DFT results

zinc-blende GaAs (F-43m), vacancy of Ga, charge -3; r²SCAN (remark: such values missed their lab check; one k-point can split like atoms by about 0.3 eV); initial-state As 3d core-level binding-energy shift relative to the perfect crystal, averaged over 4 atoms 2.2 Å from the defect center: -1.31 eV